Calculated properties

The Ti_Cu-H_i pair in Cu in Fm$\bar{3}$m, No. 225 (1.87 Å pair in a 108-site cell, 3 host atoms common to both first shells, H–Cu coordination number 3) was studied in r²SCAN, where its change in relaxation volume upon pair formation equals 1.6 Å³, its max. displacement of a matrix atom equals 0.15 Å, its net Bader charge of titanium equals 1.41 e, its shortest Ti-Cu interatomic distance equals 2.55 Å, its offset Δr(Ti) from the lattice site equals 0.03 Å and its net Bader charge of hydrogen equals -0.36 e.
Within r²SCAN, the Al_Mo-C_i pair in Mo in Im$\bar{3}$m, No. 229 (3.53 Å pair in a 108-site cell, 2 host atoms common to both first shells, C–Mo coordination number 6) is found to have a change in relaxation volume upon pair formation of 0.0 Å³, a max. displacement of a matrix atom of 0.38 Å, a net Bader charge of aluminum of 1.04 e, a shortest Al-Mo interatomic distance of 2.75 Å, an offset Δr(Al) from the lattice site of 0.01 Å and a net Bader charge of carbon of -1.49 e.
Within r²SCAN, the Ti_Al-B_i pair in Al in Fm$\bar{3}$m, No. 225 (separated by 4.46 Å, 1 host atom adjacent to both, 6 Al around B, 108-site supercell) is found to have a change in relaxation volume upon pair formation of -0.6 Å³, a max. displacement of a matrix atom of 0.14 Å, a net Bader charge of titanium of 0.92 e, a shortest Ti-Al interatomic distance of 2.73 Å, an offset Δr(Ti) from the lattice site of 0.02 Å and a net Bader charge of boron of -3.62 e.